Calculated properties

Ru replacing Sc at the coincidence-site interface joining the (111) face of Al3Sc to the N-terminated (000-1) face of wurtzite AlN, most stable site, one solute atom per 1.16 nm², matched at 4:13 surface cells, rotated by 13.9°, AlN strained by 3.2% and 3.2% / r2SCAN (remark: an idealized interface, with no sites tried inside the AlN) / solute-to-nearest-N distance for the Ru solute 2.45 Å / solute-to-nearest-Al distance for the Ru solute 2.46 Å / solute-to-nearest-Sc distance for the Ru solute 3.37 Å / net Bader charge of the Ru solute -3.51 e / magnetic moment of the Ru solute (Hirshfeld) 0.00 Bohr magnetons / V_Voronoi of the Ru solute 15.7 Å³